## SiH3CH3/C54-TiSi2(111) (Si termination, C6H6 precoverage 1.7 nm⁻²), simulation cell of 1.82 nm² in the surface plane
rev-vdW-DF2 results
remark: this method missed its lab check on clean surfaces; an adsorbed state may be short-lived
adsorption energy (negative if bound): -0.48 eV

## gaseous SeMePh, name: methyl(phenyl)selenium
ωB97X-D3(BJ) results
Hirshfeld charge on the Se atom: 0.02 e
Hirshfeld charge on the methyl ligand: 0.03 e
Hirshfeld charge on the phenyl ligand: -0.05 e

## perovskite-phase CaTiO3 with 2 indium substituted for titanium and 1 oxygen vacancy for every 8 formula units, relaxed to zero stress, lowest-energy configuration sampled, SG P1
DFT-PBEsol results
remark: not checked against measurements
lowest zone-center optical phonon (39-atom cell, no LO-TO splitting): 70 cm-1
highest zone-center optical phonon (39-atom cell, no LO-TO splitting): 822 cm-1

## the reaction Al(CH3)Cl* → AlCl* + CH3* on Al/Ru-terminated RuAl(110)
harmonic transition-state theory on r2SCAN+rVV10//rev-vdW-DF2 results
remark: the same calculation in rev-vdW-DF2 missed its lab check on barriers; the slab's lower magnetic state isn't used
log10 of the forward rate constant in s⁻¹ (200 °C): 10.4
log10 of the forward rate constant in s⁻¹ (300 °C): 10.6
log10 of the forward rate constant in s⁻¹ (400 °C): 10.8
log10 of the backward rate constant in s⁻¹ (300 °C, per site at unit coverages): 9.9

## reaction HfH(cyclo[CCHCHCHCH])(NH)* → HfH(NH)* + cyclo[CCHCHCHCH]* on Hf/N-terminated HfN(100)
optB88-vdW//rev-vdW-DF2 results
remark: the same calculation in rev-vdW-DF2 missed its lab check; a much lower path may exist
activation barrier from the adsorbed reactant: 2.16 eV

## oxidative addition RhCl3(g) + HF(g) → RhHCl3F(g)
ωB97X-D3(BJ) results
remark: a species has a lower, rearranged form
Hirshfeld charge on the Rh in the product: 0.49 e

## dissociation of adsorbed SiH2I2 into adsorbed SiH2I and adsorbed I on the Si-terminated (011) surface of PtSi (b < a < c setting) precovered with 15.8 Si per nm², simulation cell of 1.58 nm² in the surface plane
RPBE//rev-vdW-DF2 results
remark: the surface itself rearranges; the layer rearranges into a lower form than its reference; the search may have missed a lower arrangement of the layer
reverse activation barrier from the separately adsorbed products: 1.71 eV

## amorphous oxide of Ga and Zn in the atomic ratio 2:1, Ga atom (bonded to 4 O at 1.82 to 1.87 Å), pristine, quenched model 8
r2SCAN with semicore states results
remark: such values missed their lab check; a learned potential made the glass
quadrupole coupling C_Q of ⁷¹Ga: -15.9 MHz

## CH3CH2I adsorbed on Ru(0001) precovered with 1.3 dmbd per nm², 1.59 nm² cell, dmbd: 2,3-dimethylbutadiene
rev-vdW-DF2 results
shortest bond from adsorbate I to surface Ru: 2.68 Å
longest C-H bond length within the adsorbate: 1.11 Å
C-C bond length within the adsorbate: 1.50 Å
C-I bond length within the adsorbate: 2.30 Å

## Si(100)-(2×1), with one H on each dimer atom, Mn atom (in C5H5Mn; bonded to 5 C, and to Si of the surface) of the adsorbed product of the step Si-H* + MnCp2 → Si-Mn(C5H5)* + CpH, coverage 0.85 per nm²
PBEsol ΔSCF on r2SCAN+rVV10 geometries results
remark: not checked against measurements; the product may have lower forms; less sure, as electrons probably drifted into a level that the hole pulls down; about the mean of a spin-split line; less sure for a transition metal in a compound
core-level Mn 2p3/2 binding-energy shift (relative to Mn bonded to 8 C in gaseous Mn(MeCp)(CO)3): -1.05 eV

## cubic rhodium aluminide in Pm-3m, cubic, aluminum vacancy hopping, self-diffusion, chemical potentials bounded by the elemental phases or spontaneous vacancy formation, competing compounds not considered
optB86b-vdW on r2SCAN geometries results
remark: the same calculation in r2SCAN missed its lab check; diffusion in real samples may be far faster
activation energy of diffusion with equilibrium vacancies (Rh-rich): 1.96 eV
activation energy of diffusion with equilibrium vacancies (Al-rich): 3.69 eV

## third intermediate in the aqueous cleavage of the Si-N bond of Si(NHSiH3)(NH2)2-NHSiH3 (a cluster model of silicon nitride) by OH⁻ with N(CH3)4⁺, 3 further explicit waters, etchant at 1 mol/L, its parts already together, associative path; at this point: adduct
ωB97M-V/SMD//B3LYP-D4 results
Si-N Wiberg bond order (bond to the leaving group): 0.31
intrinsic atomic orbital charge on the central Si: 1.71 e
intrinsic atomic orbital charge on the leaving N: -0.96 e
Si-O Wiberg bond order (new bond): 0.60